PBEsol+DMFT predicts that C substituting for O (site 1 of 3) in B-V2O5 (space group C2/c) (5% C) has a largest lasting moment of a d shell in the paramagnet of 0.216 μB and a largest instantaneous moment of a d shell of 1.527 μB.